formula & symmetry & theory & theoretical band gap [eV] \\
\hline
cubic Na₂PtCl₆ & Fm3̄m, No. 225 & PBE0@PBE & 3.7 \\
ordered W$_{0.75}$Mo$_{0.25}$Te$_{2}$ & P$\bar{6}$m2, no. 187 & PBE0@PBE & 1.9 \\